First-principles data

## glassy InGaZnO<sub>4</sub>, Zn atom (bonded to 3 O; to 4 O without the defect; 1.72 Å from the defect) at an O vacancy holding one H (charge -1; as H on metal; the missing O was bonded to 1 In, 1 Ga and 1 Zn; nearest metals Zn at 1.7 Å, In at 1.9 Å, Ga at 2.3 Å, Ga at 2.6 Å and Ga at 3.1 Å)
LAK on r²SCAN geometries results
remark: such values missed their lab check; a learned potential made the glass; it may ionize in a larger cell; metals trap two of the electrons, and in HSE06 such forms are almost never as stable as charge +1
zinc-67 quadrupolar coupling C_Q: 11.0 MHz

## Ge(001) 2×1 surface without co-adsorbates, reaction CH2* → CH* + H* (decomposition of an adsorbed fragment; the group's H moves to a surface Ge atom that is two bonds from its site) bridging the two atoms of one dimer (Ge and Ge), slab model with a 2.56 nm² lateral cell
rev-vdW-DF2//r²SCAN+rVV10 results
remark: not checked against measurements; the initial surface has a lower form; the surface rearranged as it relaxed
reaction energy to the product, at the best site found: 0.70 eV

## interstitial H in non-crystalline In-Ge oxide of metal ratio In:Ge = 5:1, E<sub>F</sub> at CBM, ½H<sub>2</sub> as reference state, 155-atom structure no. 2
DFT-r2SCAN results
remark: a learned potential made the glass; not checked against measurements
lowest formation energy over sites at charge -1, considering only hydride configurations at -1: 1.23 eV

## interstitial Rh in amorphous Al<sub>2</sub>SiO<sub>5</sub>, q = +3, midgap Fermi level, mean over the most stable site in each supercell
HSE06 on r²SCAN geometries results
remark: not checked against measurements; a learned potential made the glass
E<sub>sol</sub> vs. isolated Rh atom: 0.49 eV

## freestanding HfO<sub>2</sub> membrane with (101) faces and 6 cation layers, derived from the tetragonal P42/nmc polymorph, a × b × c = 3.6 × 3.6 × 5.2 Å for indexing, unterminated, 1 Si_Hf in a 45 Å² surface cell, dopants in the surface-most cation layer
r²SCAN+rVV10 results
remark: not checked against measurements; the doped film is only metastable
mean change on doping in the bond vectors of cation layer 1, counted from the face near the dopants: 0.79 angstrom
mean change on doping in the bond vectors of cation layer 2, counted from the face near the dopants: 0.34 angstrom
mean change on doping in the bond vectors of cation layer 3, counted from the face near the dopants: 0.15 angstrom
mean change on doping in the bond vectors of cation layer 4, counted from the face near the dopants: 0.05 angstrom
mean change on doping in the bond vectors of cation layer 5, counted from the face near the dopants: 0.02 angstrom
mean change on doping in the bond vectors of cation layer 6, counted from the face near the dopants: 0.01 angstrom

## the reaction Zr(CH3O)(MeCp)2(CH3)* → Zr(CH3O)(MeCp)(CH3)* + (MeCp)* on Al-terminated D023-ZrAl3(110)
RPBE//rev-vdW-DF2 results
remark: the saddle is mainly another motion than the bond's breaking
transition-state energy relative to the gas-phase reactant: 1.37 eV

## reaction Rh(C2H4)2(Cp)* + H* → Rh(C2H4)2* + CpH* on Rh(100)
rev-vdW-DF2 results
remark: this method missed its lab check; an adsorbate's ring lies on the surface, and has nearly left its metal; the path may rise further; the barrier may be far too high, as the path may not begin at the reactant's lowest pose; only an estimate, as no saddle converged
activation barrier from reactants adsorbed at infinite separation: 0.98 eV

## Si vacancy with added H near the interface of nitrided SiO2 on 4H-SiC(11-20), 2.2 Å deep in the 4H-SiC, measured from interface 1
DFT-HSE06 results
remark: one site in one model; the defect moves or rebonds away from this site; the passivant doesn't stay bonded at the defect; its rebonding leaves an atom further out short of a bond; its depth differs with its charge; not checked against measurements
BE vs. free H atom (E<sub>F</sub> at 4H-SiC VB edge, positive = bound): 3.15 eV

## monoclinic (P21/c) HfO2 with La on 6.25% of the cation sites and H on 3.12% of the anion sites, stress-free, one quasi-random Hf30La2O62H2 cell
DFT-HSE06 results
orientationally averaged static dielectric constant, clamped cell: 17.7
ε<sub>min</sub>^S (static, smallest principal value): 15.0
middle principal static relative permittivity at fixed strain: 18.4
ε<sub>max</sub>^S (static, largest principal value): 19.7

## gaseous GeHI3, name: triiodogermane
G0W0@ωB97X-D3(BJ)//ωB97X-D3(BJ) results
IE of occupied level 7, numbered from the top with degenerate levels merged: 17.5 eV

## amorphous In-Ga oxide (In:Ga = 2:1), O atom (bonded to 2 In and 1 Ga at 1.86 to 2.11 Å), defect-free, quenched sample 8
DFT-r2SCAN results
remark: such values missed their lab check; a learned potential made the glass
C_Q(¹⁷O): 3.57 MHz
asymmetry η<sub>Q</sub> of the quadrupole coupling tensor: 0.33

## distorted cubic TaN(100) without adsorbates, surface Ta atom (bonded to 3 N, and to O of the adsorbate; 0.1 Å above the adsorbate-free surface's top heavy atom) beside adsorbed atomic O, θ = 0.65 nm⁻²
PBEsol ΔSCF on r²SCAN+rVV10 geometries results
remark: its lab check passed, but had no case like this; the thin slab distorts; the surface is metastable, as it has a lower form; a lower magnetic state wasn't used; the slab is probably too thin, so it may be 0.4 eV off; its calibration, in a metal, may not carry over; a bond of the surface opens
E<sub>B</sub>(Ta 4f7/2) (E<sub>F</sub> = 0, calibrated to one experimental line): 24.00 eV

## Ti<sub>45</sub>Al<sub>30</sub>O<sub>25</sub> as a non-crystalline solid, melt-quench model
DFT-PBEsol results
remark: a learned potential made the glass
smallest distance between two oxygen atoms: 2.37 angstrom
closest O···Al contact: 1.82 angstrom
closest O···Ti contact: 1.86 angstrom
smallest distance between two aluminum atoms: 2.44 angstrom
closest Al···Ti contact: 2.51 angstrom
smallest distance between two titanium atoms: 2.46 angstrom

## the gas-phase reaction MoCp2 + SiH3NHSiH3 → MoH(N(SiH3)2)Cp2, second reactant: a molecular model of an imide bridge; surface modeled: silicon nitride
ωB97M-V//ωB97X-D3(BJ) results
remark: not checked against measurements
activation enthalpy at 298 K relative to the separated reactants on the triplet surface: 132.1 kJ mol⁻¹

## Ta(110) slab, initially bare, with Cl surface coverage of 4.3 atoms per square nanometre, periodic surface cell, 0.92 nm² in area
r²SCAN+rVV10 results
number of back bonds broken in the simulation cell: 0

## F-modified monoclinic ZrO<sub>2</sub>(001) carrying 7.5 bridging F per nm², after each of 0.9 O per nm² was replaced by 2 F, periodic surface cell, 1.07 nm² in area
rev-vdW-DF2//r²SCAN+rVV10 results
remark: a rebuilt layer, which a real surface needn't reach
ΔV<sub>vac</sub> relative to the unmodified surface, referenced to the bulk-like potential in the slab interior: 0.27 eV

## fluorinated (-111) surface of monoclinic HfO<sub>2</sub> with 18.3 F atoms per nm², surface Hf atom (bonded to 3 O, 4 F and H; 2.2 Å below the adsorbate-free surface's top heavy atom) beside intact adsorbed ZnEt2, θ = 0.76 nm⁻²
PBEsol ΔSCF on r²SCAN+rVV10 geometries results
remark: its lab check passed, but had no case like this; the surface is metastable, as it has a lower form; a bond of the surface opens; less sure, as electrons probably drifted into a level that the hole pulls down; less sure for a transition metal in a compound
Hf 4f7/2 BE shift from the substrate signal: 0.75 eV

## GaF3(01-12) with one added GaF3 unit, ligand transfer F* + SiCl2(CH3)2 → Cl* + SiFCl(CH3)2, which hands Cl to the added Ga atom (originally bonded to 6 F), 2.01 nm² cell
ωB97M-V//r²SCAN+rVV10 results
remark: r2SCAN+rVV10 missed its lab check on barriers; a bond has opened before the start, over an unknown barrier; a higher saddle may lie on the way; the barrier may be largely the molecule's release from another site
activation energy from the adsorbed state: 1.22 eV
saddle-point energy relative to the separated reactants: 0.19 eV
reverse barrier height referenced to the adsorbed products: 0.60 eV

## Al(CH<sub>3</sub>)<sub>3</sub>F* dissociation into Al(CH<sub>3</sub>)<sub>2</sub>F* and CH<sub>3</sub>* on the Al/Ru-terminated RuAl(110) surface
harmonic transition-state theory on optB88-vdW//rev-vdW-DF2 results
remark: the same calculation in rev-vdW-DF2 missed its lab check on barriers; a bond is so stretched that an adsorbate may be little more than its pieces
base-10 logarithm of the forward reaction rate constant in s⁻¹ at 200 °C: 12.3
base-10 logarithm of the forward reaction rate constant in s⁻¹ at 300 °C: 12.5
base-10 logarithm of the forward reaction rate constant in s⁻¹ at 400 °C: 12.6

## an O vacancy with added F near the interface of amorphous ZrO2 on amorphous Al2O3, 1.9 Å into the amorphous Al2O3 from interface 1
HISS results
remark: one site in one model; a lower structure may be missing; not checked against measurements
passivation energy with respect to molecular F<sub>2</sub> for E<sub>F</sub> at midgap of amorphous ZrO<sub>2</sub> (exothermic < 0): -3.10 eV
defect passivation energy using HF precursor, 1/2 H<sub>2</sub> released, mid-gap Fermi level of amorphous ZrO<sub>2</sub> (negative = energy released): -0.06 eV

## wurtzite AlN in P6<sub>3</sub>mc, #186, scandium at the aluminum position adjacent to a hydrogen interstitial, total spin moment of 0 μB in the +1 charge state and 1 μB in the 0 charge state, with a metastable structure in the +1 charge state
HISS results
remark: one charge is never the lowest (negative U); this method missed its lab check
trap level E<sub>t</sub> − E<sub>v</sub> (+1/0): 4.42 eV
trap depth E<sub>c</sub> − E<sub>t</sub> (+1/0): 2.20 eV

## clean strained-Si (001) surface (2×1, +3.0% in-plane strain), reaction Al (second layer) + Si (top layer) → Al (top layer) + Si (second layer) (direct exchange between the top two layers; the two bonded atoms swap places directly, with no adatom or vacancy to help), slab model with a 2.51 nm² lateral cell
RPBE//r²SCAN+rVV10 results
remark: not checked against measurements; a bare dimer is flat rather than buckled in some state; its electronic state is in doubt; on this stretched face a flat dimer may be lower
reverse activation barrier, largest minimum-to-saddle rise: 1.90 eV

## amorphous InGaZnO_x (In/Ga/Zn molar ratio 1/3/6), Zn atom (bonded to 4 O; to 5 O without the defect; 2.31 Å from the defect) at an O vacancy holding one H (charge +1; as H on metal; the missing O was bonded to 1 Ga and 3 Zn; nearest metals Ga at 1.8 Å, Zn at 2.0 Å, Zn at 2.3 Å, Zn at 2.8 Å and Ga at 3.4 Å)
LAK on r²SCAN geometries results
remark: such values missed their lab check; a learned potential made the glass; the sign means little, as η is near 1
zinc-67 quadrupolar coupling C_Q: -39.9 MHz

## GeSe with an amorphous structure, reaction Ge-Ge + HCl → Ge-Cl + H-Ge of one molecule with one Ge-Ge bond, representative site, Ge–Ge bond 2.5 Å, attacked Ge bound to 3 Se and 1 Ge, leaving Ge bound to 4 Ge at 82°, 107° and 112° to the bond
rev-vdW-DF2 on r²SCAN+rVV10 geometries results
remark: not checked against measurements; a learned potential made the glass
E(pre-reaction complex) − E(empty glass) − E(free molecule): 0.59 eV